DFT results

At the r2SCAN+rVV10 level, Ge3OF4 (#198) shows a net magnetization of 0.00 μB per atom.
According to Boltzmann transport with scattering in proportion to the density of states (r2SCAN's bands fitted to HSE06's, with spin-orbit coupling), BaCeAs2 (#166) (temperature: 600, bands: hse06, doping: 21) has an n-type Seebeck coefficient S (n = 10²¹ cm⁻³, T = 600 K, τ⁻¹ ∝ DOS) of -156 uV/K and a thermoelectric power for 10²¹ holes/cm³ at 600 K assuming a relaxation time inversely proportional to the density of states of 21 uV/K.
According to r2SCAN's bands fitted to HSE06's (with spin-orbit coupling), Lu3Au3Bi4 (#220) (temperature: 300, bands: hse06, carriers: holes, doping: 19) has an electronic band gap used (HSE06 hybrid functional, spin-orbit effects included) of 0.41 eV.
According to r2SCAN+D3, the (0 1 1) surface plane of nitrosyl tetrafluoroborate ((NO)(BF4)) (#19) has an E_surf of 0.24 J/m^2.